Simulation summary

Crystal & Case & Theory & Remark & Isotropic ⁴⁷Ti hyperfine coupling a [MHz] & Axial ⁴⁷Ti hyperfine coupling b (A∥ = a + 2b) [MHz] \\
\hline
rutile (O$_{2}$Ti) & defect pair of Ti-site Al and an O vacancy defect (AlTi–VO), charge +2, spin 1/2, about C1 symmetry, nucleus: Ti with 6 O at 1.87 to 2.18 Å, 2.18 Å from the atom with the most spin & r2SCAN on HSE06 geometries & in a test radical the isotropic part was over 25% off the all-electron value & 3.81 & -0.19 \\